First-principles data

r2SCAN+rVV10 run on monoclinic InBNSb (space group Cm), pressurized to 1 GPa finished: density of states within about 0.2 eV of the Fermi energy = 0.300 states/eV per atom, Fermi-surface average of v_F = 7.368 10⁵ m/s
PBE run on orthorhombic WMo₂ (space group Fmmm), (001) biaxial strain, ε_∥ = +1.5%, ε_⊥ = 0 finished: density of states within about 0.2 eV of the Fermi energy = 0.563 states/eV per atom, Fermi-surface average of v_F = 7.255 10⁵ m/s, E_strain = 12.81 meV/atom, direction-averaged in-plane stress σ_ip (positive for tension) = 8.724 GPa